Simulation summary

Within a photovoltaic cell's simulation (drift-diffusion, with HSE06's gap and AMSET on r2SCAN's bands), monoclinic GaTe is found to have a laser power converter efficiency at a wavelength of 405 nm of 34.3 %, a fill factor under 405 nm laser illumination of 86 %, a short-circuit current per unit incident power under 405 nm laser illumination of 323 mA/W and a Voc under 405 nm laser irradiation of 1.24 V.
the potassium samarium oxide KSmO2 [R-3m] was studied in a photovoltaic cell's simulation (drift-diffusion, with HSE06's gap and AMSET on r2SCAN's bands), where its laser power converter efficiency at a wavelength of 405 nm equals 0.00 %.
Within a photovoltaic cell's simulation (drift-diffusion, with G0W0's gap and AMSET on r2SCAN's bands), the gallium aluminum selenide Ga3AlSe4 [P63mc] (light: 405, lifetime: 1, gap: G0W0, bands: semilocal) is found to have a laser power converter efficiency at a wavelength of 405 nm of 44.3 %, a Voc under 405 nm laser irradiation of 1.76 V, a short-circuit current per unit incident power under 405 nm laser illumination of 301 mA/W and a fill factor under 405 nm laser illumination of 84 %.
Within a photovoltaic cell's simulation (drift-diffusion, with HSE06's gap and AMSET on r2SCAN's bands), the barium tungsten nitride Ba3WN4 [Pbca] is found to have a laser power converter efficiency at a wavelength of 405 nm of 30.1 %, a fill factor under 405 nm laser illumination of 66 %, a short-circuit current per unit incident power under 405 nm laser illumination of 197 mA/W and a Voc under 405 nm laser irradiation of 2.31 V.
the calcium cadmium arsenide Ca2CdAs2 [Cmc21] was studied in a photovoltaic cell's simulation (drift-diffusion, with HSE06's gap and AMSET on r2SCAN's bands), where its laser power converter efficiency at a wavelength of 405 nm equals 29.7 %, its fill factor under 405 nm laser illumination equals 84 %, its short-circuit current per unit incident power under 405 nm laser illumination equals 327 mA/W and its Voc under 405 nm laser irradiation equals 1.08 V.
the titanium tin oxide TiSn7O16 [Immm] was studied in a photovoltaic cell's simulation (drift-diffusion, with HSE06's gap and AMSET on r2SCAN's bands), where its laser power converter efficiency at a wavelength of 405 nm equals 0.00 %.
LaGaSe2 [R-3m] (light: 405, lifetime: 1, gap: HSE06, bands: semilocal) was studied in a photovoltaic cell's simulation (drift-diffusion, with HSE06's gap and AMSET on r2SCAN's bands), where its laser power converter efficiency at a wavelength of 405 nm equals 26.5 %, its Voc under 405 nm laser irradiation equals 1.00 V, its short-circuit current per unit incident power under 405 nm laser illumination equals 321 mA/W and its fill factor under 405 nm laser illumination equals 83 %.
wurtzite BN was studied in a photovoltaic cell's simulation (drift-diffusion, with HSE06's gap and AMSET on r2SCAN's bands), where its laser power converter efficiency at a wavelength of 405 nm equals 0.00 %.
Within a photovoltaic cell's simulation (drift-diffusion, with HSE06's gap and AMSET on r2SCAN's bands), the silver sulfide Ag2S3 [C2/c] (light: 405, lifetime: 1, gap: HSE06, bands: semilocal) (remark: relaxed again to a b axis 11% shorter than its try's) is found to have a laser power converter efficiency at a wavelength of 405 nm of 48.5 %, a Voc under 405 nm laser irradiation of 1.74 V, a short-circuit current per unit incident power under 405 nm laser illumination of 315 mA/W and a fill factor under 405 nm laser illumination of 88 %.
Within a photovoltaic cell's simulation (drift-diffusion, with HSE06's gap and AMSET on r2SCAN's bands), Na2PtS2 [Cmc21] is found to have a laser power converter efficiency at a wavelength of 405 nm of 48.2 %, a fill factor under 405 nm laser illumination of 86 %, a short-circuit current per unit incident power under 405 nm laser illumination of 320 mA/W and a Voc under 405 nm laser irradiation of 1.76 V.
the samarium palladium oxide Sm2PdO4 [P21/c] (light: 405, lifetime: 1, gap: HSE06, bands: semilocal) was studied in a photovoltaic cell's simulation (drift-diffusion, with HSE06's gap and AMSET on r2SCAN's bands), where its laser power converter efficiency at a wavelength of 405 nm equals 30.4 %, its Voc under 405 nm laser irradiation equals 1.14 V, its short-circuit current per unit incident power under 405 nm laser illumination equals 320 mA/W and its fill factor under 405 nm laser illumination equals 83 %.